DFT results

We ran PBEsol on Ti₂ZnN MAX phase and found that its G-modulus is 99 GPa and its Young's modulus of elasticity is 244 GPa.
When KSi (space group I41/acd) is calculated with r²SCAN, the G-modulus is 12 GPa and the Young's modulus of elasticity is 29 GPa.
When PrLuO₃ perovskite is calculated with r²SCAN, the G-modulus is 76 GPa and the Young's modulus of elasticity is 196 GPa.
We ran r²SCAN+rVV10 on Na2AsTe2 (space group P212121) and found that its G-modulus is 11 GPa and its Young's modulus of elasticity is 27 GPa.
We ran r²SCAN+rVV10 on Pb₇Bi₄Se₁₃ (space group C2/m, No. 12) and found that its G-modulus is 21 GPa and its Young's modulus of elasticity is 55 GPa.
We ran r²SCAN on Ti₄MoCo₃ (space group P4/mmm, No. 123) and found that its G-modulus is 87 GPa and its Young's modulus of elasticity is 222 GPa.
We ran r²SCAN+rVV10 on BiVO4 (space group Pbcn) and found that its G-modulus is 40 GPa and its Young's modulus of elasticity is 106 GPa.
We ran r²SCAN on MgZnO2 (space group P3m1) and found that its G-modulus is 46 GPa and its Young's modulus of elasticity is 125 GPa.
We ran r²SCAN on spinel NiRh₂S₄ and found that its G-modulus is 45 GPa and its Young's modulus of elasticity is 117 GPa.
We ran r²SCAN+rVV10 on BaAgBiSe₃ (space group Cmcm, No. 63) and found that its G-modulus is 23 GPa and its Young's modulus of elasticity is 60 GPa.
We ran r²SCAN on Mn₁₂Fe₁₇ (space group I4̄3m, No. 217) and found that its G-modulus is 62 GPa and its Young's modulus of elasticity is 157 GPa.
We ran r²SCAN on TiMoAs2 (space group P21/m) and found that its G-modulus is 86 GPa and its Young's modulus of elasticity is 216 GPa.